| compound | theory | remark | result |
|---|---|---|---|
| tetragonal InGaSb<sub>2</sub> (100) [zincblende (110)]/cubic La<sub>2</sub>O<sub>3</sub> (110) | r2SCAN+rVV10 with HSE06 band edges | - | valence band offset of InGaSb<sub>2</sub> with respect to La<sub>2</sub>O<sub>3</sub> 2.40 eV; conduction band offset of InGaSb<sub>2</sub> with respect to La<sub>2</sub>O<sub>3</sub> -2.40 eV |
| chalcopyrite CuAlTe<sub>2</sub> (110)/cubic InAs (110) | r2SCAN+rVV10 with dielectric-dependent hybrid r2SCAN band edges | - | valence band offset of CuAlTe<sub>2</sub> with respect to InAs -0.02 eV |
| C15 PrMg<sub>2</sub> (111)/rhombohedral MgPSe<sub>3</sub> (0001) interface | r2SCAN+rVV10 with HSE06 band edges | this method failed a lab check: a barrier's change between two metals on one substrate; 4f levels left out | n-type Schottky barrier height 1.09 eV; p-type Schottky barrier height 1.91 eV |
| YSc0.25In0.75O3/LaAl0.25Sc0.75O3 on SrTiO3(001) | a dielectric-dependent hybrid+SOC | - | valence band offset of YSc<sub>0.25</sub>In<sub>0.75</sub>O<sub>3</sub> with respect to LaAl<sub>0.25</sub>Sc<sub>0.75</sub>O<sub>3</sub> 0.079 eV; calculated energy gap of YSc<sub>0.25</sub>In<sub>0.75</sub>O<sub>3</sub> 5.513 eV; calculated energy gap of LaAl<sub>0.25</sub>Sc<sub>0.75</sub>O<sub>3</sub> 6.288 eV |
| P-3m1 Ag2BaS2(0001) on F-43m SiC(110) | r2SCAN+rVV10 | - | work of interfacial separation 1.15 J/m2; minimum distance across the interface d<sub>min</sub> 2.19 Å; interface dipole potential -0.56 eV |
| cubic CdS (110)/cubic BAs (110) | r2SCAN+rVV10 with HSE06 band edges | - | valence band offset of CdS with respect to BAs -1.74 eV; conduction band offset of CdS with respect to BAs -1.38 eV |
| orthorhombic Sr<sub>3</sub>As<sub>4</sub> (010)/cubic CsPbCl<sub>3</sub> (110) | r2SCAN+rVV10 with HSE06 band edges | - | valence band offset of Sr<sub>3</sub>As<sub>4</sub> with respect to CsPbCl<sub>3</sub> 0.56 eV |
| CaCu5-type ThIr<sub>5</sub> (11-21)/orthorhombic Cs<sub>2</sub>P<sub>3</sub> (001) stack | r2SCAN+rVV10 | this method failed a lab check: work of separation | work of interfacial separation 1.09 J/m2 |
| cubic Ir (100)/tetragonal AlInAs<sub>2</sub> (001) [zincblende (100)] interface | r2SCAN+rVV10 with HSE06 band edges | this method failed a lab check: a barrier's change between two metals on one substrate | n-type Schottky barrier height 0.44 eV; p-type Schottky barrier height 0.95 eV |
| I-4 ZnGa2S4(100) on Pbcn Rh2O3(100) | r2SCAN+rVV10 with HSE06 band edges | - | valence band offset of ZnGa<sub>2</sub>S<sub>4</sub> with respect to Rh<sub>2</sub>O<sub>3</sub> 0.08 eV; conduction band offset of ZnGa<sub>2</sub>S<sub>4</sub> with respect to Rh<sub>2</sub>O<sub>3</sub> 1.08 eV |
| AlAs/Al<sub>0.1875</sub>In<sub>0.8125</sub>P heterojunction, pseudomorphic on GaAs(110) | HSE06+SOC | - | valence band offset of AlAs with respect to Al0.1875In0.8125P -0.142 eV; calculated energy gap of AlAs 1.969 eV |
| a-AlN on a 3C-SiC substrate | dielectric-dependent PBE0 | a learned potential made the glass; this method failed its lab check | calculated E<sub>g</sub> of the dielectric 3.638 eV |
| diamond-type C (111)–Pd (111) interface | r2SCAN+rVV10 with HSE06 band edges | - | n-type Schottky barrier height 3.78 eV |
| hexagonal WS<sub>2</sub> (0001)/trigonal SnSe<sub>2</sub> (0001) | r2SCAN+rVV10 with HSE06 band edges | - | valence band offset of WS<sub>2</sub> with respect to SnSe<sub>2</sub> 0.58 eV; conduction band offset of WS<sub>2</sub> with respect to SnSe<sub>2</sub> 0.82 eV |
| tetragonal KrF<sub>2</sub> (101)/orthorhombic Ta<sub>3</sub>N<sub>5</sub> (023) stack | r2SCAN+rVV10 | - | work of interfacial separation 2.90 J/m2; minimum distance across the interface d<sub>min</sub> 1.87 Å; interface dipole potential 1.80 eV |
| trigonal Te (10-10)/orthorhombic Sc<sub>2</sub>S<sub>3</sub> (001) stack | r2SCAN+rVV10 | - | work of interfacial separation 0.36 J/m2; minimum distance across the interface d<sub>min</sub> 3.07 Å; interface dipole potential -0.39 eV |
| Pbcn Mo2C(010) on P42/mnm ZnSb2O6(101) | r2SCAN+rVV10 | - | minimum distance across the interface d<sub>min</sub> 1.86 Å; interface dipole potential -2.32 eV |
| monoclinic LuNbO<sub>4</sub> (010)/rhombohedral GeSb<sub>2</sub>Te<sub>4</sub> (0001) stack | r2SCAN+rVV10 | - | work of interfacial separation 0.32 J/m2; minimum distance across the interface d<sub>min</sub> 3.22 Å; interface dipole potential 0.21 eV |
| Pm-3m YZn(110) on P-3m1 Mg3Nb6O11(11-20) | r2SCAN+rVV10 | this method failed a lab check: work of separation | work of interfacial separation 2.60 J/m2 |
| LuB<sub>2</sub>/Si (111) metal-semiconductor junction | r2SCAN with HSE06 band edges | this method failed its lab check | n-type Schottky barrier height 0.19 eV; p-type Schottky barrier height 0.93 eV |
| Zr<sub>6</sub>FeAl<sub>2</sub>/SiGe (110) metal-semiconductor junction | DFT-r2SCAN | - | interfacial energy -0.51 J/m2 |
| cubic ScB<sub>12</sub> (100)/monoclinic AlGa<sub>3</sub>N<sub>4</sub> (010) [wurtzite (11-20)] stack | r2SCAN+rVV10 | this method failed a lab check: work of separation | work of interfacial separation 3.16 J/m2 |
| fcc Ag (100)/tetragonal ZnGa<sub>2</sub>Te<sub>4</sub> (100) stack | r2SCAN+rVV10 | this method failed a lab check: work of separation | work of interfacial separation 0.82 J/m2 |
| I-42d CdSnP2(100) on I-42d MgGeP2(001) | r2SCAN+rVV10 with dielectric-dependent hybrid r2SCAN band edges | not checked against measurements | valence band offset of CdSnP<sub>2</sub> with respect to MgGeP<sub>2</sub> 0.35 eV; conduction band offset of CdSnP<sub>2</sub> with respect to MgGeP<sub>2</sub> -0.63 eV |